r2SCAN run on HfNi₈ (space group I4/mmm) finished: net magnetic moment μ = 0.38 μ_B/atom
r2SCAN+rVV10 run on KFeUSe₃ (space group Cmcm) finished: net magnetic moment μ = 0.17 μ_B/atom
r2SCAN+rVV10 run on Na₂OsBr₆ (space group P2₁/c) finished: net magnetic moment μ = 0.00 μ_B/atom
r2SCAN run on Ni₂IrZn (space group Cmmm) finished: net magnetic moment μ = 0.00 μ_B/atom
r2SCAN run on WMnCoIr (space group Pmmm) finished: net magnetic moment μ = 0.23 μ_B/atom
r2SCAN run on YFe₂GeP (space group I4mm) finished: net magnetic moment μ = 0.99 μ_B/atom
r2SCAN run on Sr2NiZn2As3 (space group P63/mmc) finished: net magnetic moment μ = 0.03 μ_B/atom
r2SCAN run on V3CoRu2 (space group Cmmm) finished: net magnetic moment μ = 0.00 μ_B/atom
r2SCAN run on Y₆FeIn₂ (space group P6̄2m) finished: net magnetic moment μ = 0.14 μ_B/atom
r2SCAN run on MnAsS (space group P2₁/c) finished: net magnetic moment μ = 0.00 μ_B/atom
r2SCAN+U run on ZnCo₃F₈ (space group C222) finished: net magnetic moment μ = 0.25 μ_B/atom
r2SCAN run on NaIrF₅ (space group C2/c) finished: net magnetic moment μ = 0.00 μ_B/atom
r2SCAN+U run on LaMn3Rh4O12 (space group Im-3) finished: net magnetic moment μ = 0.00 μ_B/atom
r2SCAN run on Sc₅MnCo₆ (space group Immm) finished: net magnetic moment μ = 0.47 μ_B/atom
r2SCAN run on Ba2AmOsO6 (space group Fm-3m) finished: net magnetic moment μ = 0.30 μ_B/atom
r2SCAN run on V₄Ga₅Al (space group P4/m) finished: net magnetic moment μ = 0.00 μ_B/atom
r2SCAN run on Mn₂Ni₉Sb (space group P4/mmm) finished: net magnetic moment μ = 1.00 μ_B/atom
r2SCAN run on BaNi₂Sn (space group Pmmn) finished: net magnetic moment μ = 0.04 μ_B/atom
r2SCAN+rVV10 run on CsCeTe₄ (space group P4/nbm) finished: net magnetic moment μ = 0.17 μ_B/atom
r2SCAN+rVV10 run on Tl2SrNpS4 (space group P2/m) finished: net magnetic moment μ = 0.00 μ_B/atom
r2SCAN+U run on CsPuF₄ (space group Pnma) finished: net magnetic moment μ = 0.83 μ_B/atom
r2SCAN run on WCrMnGa (space group F4̄3m) finished: net magnetic moment μ = 0.50 μ_B/atom
r2SCAN run on Ti₂NiGa (space group P4/mmm) finished: net magnetic moment μ = 0.04 μ_B/atom
r2SCAN+U run on Cu12Mo3O16(SO4)5 (space group Pm) finished: net magnetic moment μ = 0.00 μ_B/atom
r2SCAN+U run on Cu₃Fe₄AmO₁₂ (space group Im3̄) finished: net magnetic moment μ = 0.00 μ_B/atom
r2SCAN run on Ac₆TcO₁₂ (space group R3̄) finished: net magnetic moment μ = 0.05 μ_B/atom
r2SCAN run on VMo₃Ga₂C₂ (space group P3m1) finished: net magnetic moment μ = 0.06 μ_B/atom
r2SCAN run on Ba₆Sr₅Ca (space group Immm) finished: net magnetic moment μ = 0.04 μ_B/atom
r2SCAN run on Zr₂FeSb (space group P2₁/m) finished: net magnetic moment μ = 0.00 μ_B/atom
r2SCAN+U run on ZnFeAs₂O₇ (space group P2₁/c) finished: net magnetic moment μ = 0.00 μ_B/atom
r2SCAN run on U2Mo (space group Fmmm) finished: net magnetic moment μ = 0.00 μ_B/atom
r2SCAN run on TiFeGa₅ (space group P4/mmm) finished: net magnetic moment μ = 0.00 μ_B/atom